Simulation summary

When an In atom (neighbours O at 2.15, 2.16, 2.17, 2.30 and 2.31 Å; H at 1.85 Å; nearest metal Ga at 3.12 Å; 1.85 Å from the defect) at an O vacancy holding two H (charge 0; as two H on metals; the missing O was bonded to 4 In; nearest metals In at 2.1 Å, In at 2.2 Å, In at 2.6 Å, In at 2.6 Å and In at 3.3 Å) in amorphous In-Ga-Zn oxide (In:Ga:Zn = 4:2:3) is calculated with r²SCAN (remark: such values missed their lab check, which had only other elements; a learned potential made the glass; the sign means little, as η is near 1), the nuclear quadrupole interaction constant C_Q(¹¹⁵In) is -224 MHz and the EFG asymmetry parameter η is 0.95.

We ran transition-state theory on rev-vdW-DF2//r²SCAN+rVV10 on RuO4 adsorbed on a full inhibitor layer of HCOOH (bound by HCOOH + OH* → CHO2* + H2O; 4.1 per nm²) on amorphous SiO₂ with 4.1 OH per 100 Å² of surface (1.45 nm² cell, gas at 10 Pa) (remark: not checked against measurements; one patch of a glass that a learned potential made; the slab has a lower form; with estimated vibrations) and found that its base-10 logarithm of the equilibrium fractional coverage of the intact adsorbate at 250 °C, without reactions is -7.5.